monoclinic LiCoP<sub>2</sub>O<sub>7</sub> (P2<sub>1</sub>, #4)
functional: r2SCAN+U
largest atomic moment: 3.06 μB
magnetisation: 0.00 T
lead of parallel spins over the best other order: -16 meV per magnetic atom

monoclinic MoOsIr (P2<sub>1</sub>/m, #11)
functional: r2SCAN meta-GGA
energy given off on taking up solid Fe: 0.02 eV per atom
mass that the first step takes up as Fe: 16.9 %

cubic La<sub>3</sub>Sb (Pm-3m, #221)
functional: DFT (PBE)
volume: 31.4 Å³ per atom

tetragonal Lu<sub>3</sub>Zn<sub>4</sub> (I4/mmm, #139)
functional: r2SCAN meta-GGA
volume: 19.7 Å³ per atom

zircon LuVO<sub>4</sub>
functional: r2SCAN meta-GGA
formation energy: -3.25 eV per atom

LiZnGaF6 (P-31c)
functional: r2SCAN+U
net magnetic moment: 0.00 μB per atom

orthorhombic SiONH (Pna2<sub>1</sub>, #33)
functional: r2SCAN meta-GGA
volume: 10.9 Å³ per atom

BaSiF6 (R-3m)
functional: PBE0
formation energy: -3.72 eV per atom
experiment: formation enthalpy -2894 kJ/mol (298 K)

monoclinic Cs<sub>2</sub>AcBr<sub>5</sub> (C2/c, #15)
functional: r2SCAN+rVV10
net magnetic moment: 0.00 μB per atom

monoclinic GaTeBr (P2<sub>1</sub>/c, #14)
functional: DFT (PBE)
volume: 36.9 Å³ per atom

rhombohedral Li<sub>3</sub>Sn (R-3m, #166)
functional: r2SCAN meta-GGA
formation energy: -0.38 eV per atom

orthorhombic HfCoH<sub>3</sub> (Cmcm, #63)
functional: DFT (PBE)
largest atomic moment: 0.58 μB
magnetisation: 0.00 T
size of the spin polarisation at Fermi level: 0.0 %
lead of parallel spins over the best other order: -4 meV per magnetic atom

LiCrH2O (Imm2)
functional: r2SCAN meta-GGA
formation energy: -0.87 eV per atom

hexagonal RhAl<sub>2</sub>B (P6<sub>3</sub>/mmc, #194)
functional: DFT (PBE)
formation energy: -0.22 eV per atom

Rb2Fe2OCl6 (R-3m)
functional: r2SCAN+U
net magnetic moment: 0.00 μB per atom

pentlandite-type Co<sub>8</sub>FeS<sub>8</sub>
functional: r2SCAN meta-GGA
density: 5.72 g/cm³
energy above competing phases: 76 meV/atom
cohesive energy: 4.31 eV/atom
states at Fermi level: 0.34 per eV per atom

tetragonal SrPd<sub>2</sub>AuSb (P4/nmm, #129)
functional: DFT (PBE)
net magnetic moment: 0.00 μB per atom

rhombohedral FeScF<sub>6</sub> (R-3, #148), gap: HSE06, wavelength: 589, thickness: 500
functional: r2SCAN+U
calculated Kane energy of the transition across the least direct gap: 0.00 eV

NaFeGaF6 (P42nm), element: Na
functional: r2SCAN meta-GGA
mean binding energy of the Na: 3.18 eV per atom
mean voltage for removing all the Na: 3.18 V
swelling with the Na, against the emptied crystal: 11.2 %
energy above rivals with all the Na removed: 45 meV per atom
mean voltage of taking out all its Na: 3.18 V

SrLaNi10 (P6/mmm), double counting: fixed, kelvin: 600
functional: PBEsol+DMFT at 600 K with a fixed double counting
magnetic ions' share of the states at the poorer edge of the gap by DMFT, taken as 0 if there is no gap or a wide band sets it: 0.0 %

tetragonal ErZnAsO (P4/nmm, #129)
functional: r2SCAN meta-GGA
density: 8.01 g/cm³
energy above competing phases: -15 meV/atom

rhombohedral FeF<sub>3</sub>, transition: Néel
functional: r2SCAN linear response, Monte Carlo
Néel temperature by linear response: 491 K
experiment: Néel temperature 364 K (onset of antiferromagnetism with weak ferromagnetism)

rhombohedral Li<sub>2</sub>OsTaO<sub>6</sub> (R3, #146)
functional: r2SCAN meta-GGA
calculated least direct gap: 1.10 eV

FeBe5 (F-43m)
functional: r2SCAN meta-GGA
formation energy: -0.03 eV per atom